Computed values

Calculations on Ra2ScTaO6 (space group Fm-3m) with r²SCAN+SOC yield a valence spin splitting of 0.00 meV, a valence spin splitting coefficient α of 0.00 eV Å, a conduction split off energy of 0.18 eV, a conduction spin splitting of 0.00 meV and a conduction spin splitting coefficient α of 0.00 eV Å. Calculations on PbAu2F8 (space group I422) with r²SCAN+SOC yield a valence spin splitting of 48 meV, a valence spin splitting coefficient α of 0.17 eV Å, a conduction spin splitting of 5 meV and a conduction spin splitting coefficient α of 0.15 eV Å. Calculations on C5H4ClNO2 (space group P21/c) with r²SCAN+SOC yield a valence spin splitting of 0.00 meV, a valence spin splitting coefficient α of 0.00 eV Å, a conduction spin splitting of 0.00 meV and a conduction spin splitting coefficient α of 0.00 eV Å. With r²SCAN+SOC, we obtain for Dion–Jacobson layered perovskite Nb3Sr2CsO10 a valence spin splitting of 0.00 meV, a valence spin splitting coefficient α of 0.00 eV Å, a conduction spin splitting of 0.00 meV and a conduction spin splitting coefficient α of 0.00 eV Å. With r²SCAN+SOC, we obtain for MoTiY2O8 (space group I-4) a valence spin splitting of 0.00 meV and a conduction spin splitting of 0.00 meV. With r²SCAN+SOC, we obtain for ZrTl4S4 (space group P-1) a valence spin splitting of 0.00 meV, a valence spin splitting coefficient α of 0.00 eV Å, a conduction spin splitting of 0.00 meV and a conduction spin splitting coefficient α of 0.00 eV Å. With r²SCAN+SOC, we obtain for C8H6O4 (space group P-1) a valence spin splitting of 0.00 meV, a valence spin splitting coefficient α of 0.00 eV Å, a conduction spin splitting of 0.00 meV and a conduction spin splitting coefficient α of 0.00 eV Å. Calculations on Ba8As5I (space group I-4) with r²SCAN+SOC yield a valence spin splitting of 6 meV, a valence spin splitting coefficient α of 0.17 eV Å and a conduction spin splitting of 0.00 meV. With r²SCAN+SOC, we obtain for CS2 (space group Cmce) a valence spin splitting of 0.00 meV, a valence spin splitting coefficient α of 0.00 eV Å, a conduction spin splitting of 0.00 meV and a conduction spin splitting coefficient α of 0.00 eV Å. Calculations on HfGeTe3 (space group Pnma) with r²SCAN+SOC yield a valence spin splitting of 0.00 meV, a valence spin splitting coefficient α of 0.00 eV Å, a conduction spin splitting of 0.00 meV and a conduction spin splitting coefficient α of 0.00 eV Å. Calculations on C12H15NO4S (space group P-1) with r²SCAN+SOC yield a valence spin splitting of 0.00 meV, a valence spin splitting coefficient α of 0.00 eV Å, a conduction spin splitting of 0.00 meV and a conduction spin splitting coefficient α of 0.00 eV Å. Calculations on Ag2SrBaSb2 (space group P-3m1) with r²SCAN+SOC yield a valence spin splitting of 0.00 meV, a valence spin splitting coefficient α of 0.00 eV Å, a conduction spin splitting of 0.00 meV and a conduction spin splitting coefficient α of 0.00 eV Å. With r²SCAN+SOC, we obtain for C18H6F18N2 (space group P-1) a valence spin splitting of 0.00 meV, a valence spin splitting coefficient α of 0.00 eV Å, a conduction spin splitting of 0.00 meV and a conduction spin splitting coefficient α of 0.00 eV Å. Calculations on C25H28O4 (space group P1) with r²SCAN+SOC yield a valence spin splitting of 0.00 meV and a conduction spin splitting of 0.00 meV. Calculations on NpAgNa2O6 (space group C2/m) with r²SCAN+SOC (remark: Its Ag is formally divalent, but has no moment here. Opposed spins weren't tried, and may lie lower and have a far wider gap, so this state and its values may be false) yield a valence spin splitting of 0.00 meV, a valence spin splitting coefficient α of 0.00 eV Å, a conduction spin splitting of 0.00 meV and a conduction spin splitting coefficient α of 0.00 eV Å. Calculations on Ba2Sb2O7 (space group Imma) with r²SCAN+SOC yield a valence spin splitting of 0.00 meV, a valence spin splitting coefficient α of 0.00 eV Å, a conduction spin splitting of 0.00 meV and a conduction spin splitting coefficient α of 0.00 eV Å. With r²SCAN+SOC, we obtain for FeP4 (space group P21/c) a valence spin splitting of 0.00 meV, a valence spin splitting coefficient α of 0.00 eV Å, a conduction spin splitting of 0.00 meV and a conduction spin splitting coefficient α of 0.00 eV Å. Calculations on C34H32N4O8Zn2 (space group P-1) with r²SCAN+SOC yield a valence spin splitting of 0.00 meV, a valence spin splitting coefficient α of 0.00 eV Å, a conduction spin splitting of 0.00 meV and a conduction spin splitting coefficient α of 0.00 eV Å. With r²SCAN+SOC, we obtain for Re2TlCsO8 (space group P-3m1) a valence spin splitting of 0.00 meV, a valence spin splitting coefficient α of 0.00 eV Å, a conduction spin splitting of 0.00 meV and a conduction spin splitting coefficient α of 0.00 eV Å. Calculations on corundum-type Nb2Mg4O9 with r²SCAN+SOC yield a valence spin splitting of 0.00 meV, a valence spin splitting coefficient α of 0.00 eV Å, a conduction spin splitting of 0.00 meV and a conduction spin splitting coefficient α of 0.00 eV Å. With r²SCAN+SOC, we obtain for KRhO2 (space group P63/mmc) a valence spin splitting of 0.00 meV, a valence spin splitting coefficient α of 0.00 eV Å, a conduction spin splitting of 0.00 meV and a conduction spin splitting coefficient α of 0.00 eV Å. With r²SCAN+SOC, we obtain for ZnAg2SeBr2 (space group Cmc21) a valence spin splitting of 0.00 meV and a conduction spin splitting of 0.00 meV. With r²SCAN+SOC, we obtain for α-quartz SiO2 (space group P3221) a valence spin splitting of 0.00 meV and a conduction spin splitting of 0.00 meV. Calculations on VO2F (space group P31) with r²SCAN+SOC yield a valence spin splitting of 0.00 meV, a conduction spin splitting of 14 meV and a conduction spin splitting coefficient α of 0.28 eV Å. Calculations on SrTeSe2 (space group Cmc21) with r²SCAN+SOC yield a valence spin splitting of 21 meV and a conduction spin splitting of 100 meV. With r²SCAN+SOC, we obtain for K4SiO4 (space group P21/c) a valence spin splitting of 0.00 meV, a valence spin splitting coefficient α of 0.00 eV Å, a conduction spin splitting of 0.00 meV and a conduction spin splitting coefficient α of 0.00 eV Å. Calculations on KIO3 (space group R3c) with r²SCAN+SOC yield a valence spin splitting of 34 meV, a valence spin splitting coefficient α of 0.37 eV Å, a conduction spin splitting of 69 meV and a conduction spin splitting coefficient α of 0.74 eV Å. With r²SCAN+SOC, we obtain for Bi3O4Cl (space group C2/c) a valence spin splitting of 0.00 meV, a valence spin splitting coefficient α of 0.00 eV Å, a conduction spin splitting of 0.00 meV and a conduction spin splitting coefficient α of 0.00 eV Å. With r²SCAN+SOC, we obtain for AlInZnF6 (space group Imma) a valence spin splitting of 0.00 meV, a valence spin splitting coefficient α of 0.00 eV Å, a conduction spin splitting of 0.00 meV and a conduction spin splitting coefficient α of 0.00 eV Å. Calculations on Li2(SH)(SeH) (space group Pmc21) with r²SCAN+SOC yield a valence spin splitting of 0.00 meV, a conduction spin splitting of 0.00 meV and a conduction spin splitting coefficient α of 0.08 eV Å. With r²SCAN+SOC, we obtain for TlSbF4 (space group P21/c) a valence spin splitting of 0.00 meV, a valence spin splitting coefficient α of 0.00 eV Å, a conduction spin splitting of 0.00 meV and a conduction spin splitting coefficient α of 0.00 eV Å. With r²SCAN+SOC, we obtain for C6H5ClN6 (space group Pc) a valence spin splitting of 0.00 meV and a conduction spin splitting of 0.00 meV.